ScMnGe [P-62m] was studied in AM05, where its N(E) within ~0.2 eV of EF equals 0.532 states/eV per atom, its spin polarization around the Fermi energy equals -21.38 % and its highest spin moment of any atom equals 2.206 μB.